Calculated properties

splitting of CH3NC(CH3)(O)NCH3* into co-products CH3NC(CH3)O* and CH3N* on the (0001) face of ruthenium by optB88-vdW//rev-vdW-DF2 (remark: not checked against measurements) -> ΔE of reaction with adsorbates at infinite separation -1.60 eV
amorphous InGaZnO4 (a-InGaZnO4), Zn atom (bonded to 5 O; 3.06 Å from the defect) at an O vacancy holding one H (charge +1; as H on metal; the missing O was bonded to 1 In and 2 Zn; nearest metals Zn at 2.0 Å, In at 2.1 Å, Zn at 2.3 Å, Ga at 2.8 Å and Ga at 3.0 Å) by HSE06 on r2SCAN geometries (remark: such values missed their lab check; a learned potential made the glass; the sign means little, as η is near 1) -> ⁶⁷Zn quadrupolar coupling constant C_Q -24.4 MHz
wurtzite GaN [P63mc], As on N's site, charge +1, 1 unpaired electron, no free-carrier scattering, 1e20 defects/cm³ by r2SCAN + T-matrix and Boltzmann transport (remark: this method missed its lab check on dopants that give free carriers; the defect's scattering is probably a little low; leaves out scattering by the defect's spin or reorientation; rough, as its electronic state depends on the k-points; sensitive to a small gap between the defect's levels) -> ⟨τph-def⁻¹⟩ at 1 THz 0.35 ns⁻¹, ⟨τph-def⁻¹⟩ at 1.5 THz 2.1 ns⁻¹, ⟨τph-def⁻¹⟩ at 2 THz 8.6 ns⁻¹, ⟨τph-def⁻¹⟩ at 3 THz 140 ns⁻¹, ⟨τph-def⁻¹⟩ at 4 THz 120 ns⁻¹, ⟨τph-def⁻¹⟩ at 6 THz 77 ns⁻¹
a regular In-O bond near the interface of amorphous HfO2 on amorphous In2O3, 0.5 Å into the amorphous In2O3 from interface 1, total charge 0, reaction: among the atoms of In-O + H2, a step that breaks In-O, In-O, In-O, In-O, In-O, In-O and H-H and forms In-O, In-O, In-O, In-H, In-H, In-O, In-O, In-O and O-H by r2SCAN + transition-state theory with a kT/h prefactor (remark: one path at one site in one model; a more direct path may be much lower; not checked against measurements) -> log10(kf/s⁻¹) with zero-point energy correction at 125 °C 2.7, log10(kf/s⁻¹) with zero-point energy correction at 400 °C 7.1, log10 of the backward rate constant in s⁻¹, including ZPE correction, at 125 °C -5.2, log10 of the backward rate constant in s⁻¹, including ZPE correction, at 400 °C 2.4
clean alpha-Al2O3 (0001), ordered monolayer of the thiol C11H24S (R-SH → RS* + H*, R = undecyl, H* on a surface anion) by optB88-vdW on rev-vdW-DF2 geometries (remark: not checked against measurements; a small difference, which magnifies errors) -> differential reaction energy per molecule from 2.56 to 3.41 molecules/nm² (negative = favorable) -2.4 eV, differential reaction energy per molecule from 3.41 to 5.11 molecules/nm² (negative = favorable) -2.7 eV
Si32P4O74 supercell representing PSG with Si/P = 8, reaction P-O + HCl → P-Cl + H-O of one molecule with one P-O bond, mean over 3 typical bonds by r2SCAN on r2SCAN+rVV10 geometries (remark: the same calculation in r2SCAN+rVV10 missed its lab check on reaction energies; the glass is a bond-switching model) -> energy of the product minus that of the free molecule plus the empty glass 0.97 eV
aqueous conversion of [MoO3F2(H2O)]²⁻ (distorted octahedral, singlet) to [MoO2F2(OH)2]²⁻ (octahedral, singlet), balanced by liquid water by ωB97M-V/SMD//B3LYP-D4 with no outer waters (remark: not checked against measurements) -> standard-state Gibbs free energy change (25 °C) 5.8 kJ/mol
Mo(PhEt)2 adsorbed on Mo(110), PhEt: ethylbenzene by r2SCAN+rVV10//rev-vdW-DF2 (remark: the same calculation in rev-vdW-DF2 missed its lab check) -> adsorption energy E_ads (negative = bound) -2.51 eV, E_f [reference phases: Mo(s), CH4(g), H2(g)] 15.97 eV